La3Pd3Ge (Imm2), (010) surface, 10.8 Å film by HSE (remark: doubtful: it includes the strain energy of another functional's geometry) => surface energy 1.03 J/m²
Fe2CoPt2Ni (P4mm), (110) slab, 5.6 Å thick by r²SCAN => surface energy 2.21 J/m²
MoIr3 (P6_3/mmc), (0001) slab, 6.6 Å thick by r²SCAN => surface energy 2.68 J/m²
HfNb5C4 (C2/m), (100) slab, 13.2 Å thick by SevenNet-0 (machine-learned potential) => surface energy 1.96 J/m²